PBEsol ΔSCF on r2SCAN+rVV10 geometries run on adsorbate-free Pd(111), C atom (in CO; bonded to O, and to 3 Pd of the surface) of the adsorbed product of the step CoCp(CO)2 → Co(C5H5)(CO)* + CO*, surface coverage 0.95 nm⁻² (remark: its lab check passed, but had no case like this; may be in another magnetic state; the product may have lower forms) finished: core-level C 1s binding energy (from the Fermi level, calibrated to one measured line) = 285.73 eV
HSE06 ΔSCF on r2SCAN+rVV10 geometries run on amorphous Si3N4 (NH2: 4.3 nm⁻², NH: 4.3 nm⁻²), O atom (in C11H20O2; bonded to H and C; donating an H bond to O) of reacted 2,2,6,6-tetramethyl-3,5-heptanedione (enol) (inserted into a surface Si-N bond), surface coverage 0.43 nm⁻² (remark: not checked against measurements; one small patch, and a learned potential made the glass; the surface is metastable, as it has a lower form; other products may be lower) finished: core-level O 1s binding-energy shift (relative to O bonded to H and C in gaseous Hthd) = -1.52 eV
rev-vdW-DF2 run on reaction SiCH3* → CH3* + Si* on Ni-terminated δ-Ni2Si(100) (axes b < a < c) precovered with 13.4 Si per nm², in-plane cell area 1.05 nm² (remark: the surface itself rearranges) finished: C-Si distance in the transition state (breaking bond) = 2.20 Å, magnitude of the transition state's imaginary frequency (rigid slab) = 229 cm-1, net Bader charge on the adsorbate in the transition state = -0.19 e, zero-point correction to the forward barrier = -0.06 eV
r2SCAN ΔSCF on r2SCAN+rVV10 geometries run on hydroxylated (-111) surface of monoclinic HfO2 (2.3 terminal OH/nm², 2.3 bridging OH/nm², 2.3 H2O/nm²), surface O atom (bonded to H and Hf, and to Ga of the adsorbate; level with the adsorbate-free surface's top heavy atom) beside the adsorbed product of the step O-H* + GaMe3 → O-GaMe2* + CH4, surface coverage 0.76 nm⁻² (remark: its lab check passed, but had no case like this; the product may have lower forms) finished: core-level O 1s binding energy (from the vacuum level of the adsorbate-free surface, calibrated to one measured line) = 536.42 eV, core-level O 1s binding-energy shift (relative to the substrate's own line) = 1.68 eV, initial-state part of the O 1s shift (relative to the substrate's own line) = 0.56 eV, final-state (screening) part of the O 1s shift (relative to the substrate's own line) = 1.12 eV